We ran HSE on monoclinic ordered AcLuTe1.5S1.5 (space group Cm) and found that its heat of formation is -2.0 eV atom⁻¹.
When orthorhombic SrTaNO2 (space group Ima2) is calculated with MS2 (remark: doubtful: it includes the strain energy of another functional's geometry), the heat of formation is -2.5 eV atom⁻¹.
When BaZnGaSi2 (space group I-4m2) is calculated with vdW-DF3-opt1 (remark: doubtful: it includes the strain energy of another functional's geometry), the heat of formation is -0.3 eV atom⁻¹.
When ZrMo3Ga2C2 (space group P3m1) is calculated with GGA-PBEsol, the heat of formation is -0.4 eV atom⁻¹.
We ran DFT-LDA on HfTe2 (space group I4/mmm) (remark: doubtful: it includes the strain energy of another functional's geometry) and found that its heat of formation is -0.2 eV atom⁻¹.
We ran r²SCAN on Ca3Si5 (space group P-62m) and found that its heat of formation is -0.4 eV atom⁻¹.
When monoclinic CuGeSiP3 (space group Cm) is calculated with r²SCAN, the heat of formation is -0.2 eV atom⁻¹.
When tetragonal CsLiHgSe2 (space group I-4m2) is calculated with RPA@r2SCAN, the heat of formation is -1.0 eV atom⁻¹.
We ran N12 on monoclinic Zr2NiPb (space group P21/m) and found that its heat of formation is -0.3 eV atom⁻¹.
We ran optB88-vdW on rhombohedral TiV2C2 (space group R-3m) (remark: doubtful: it includes the strain energy of another functional's geometry) and found that its heat of formation is -0.7 eV atom⁻¹.
When orthorhombic CaO3 (space group Aea2) is calculated with MACE-MPA-0 (machine-learned potential), the heat of formation is -1.6 eV atom⁻¹.
When rhombohedral Bi2ScAlO6 (space group R3) is calculated with r²SCAN, the heat of formation is -2.4 eV atom⁻¹.